{"formula": "CH3CH2C on Ir(100)", "xc": "rev-vdW-DF2", "shortest bond from adsorbate C to surface Ir [Å]": 2.17, "longest C-C bond length within the adsorbate [Å]": 1.53, "C-H bond length within the adsorbate [Å]": 1.10}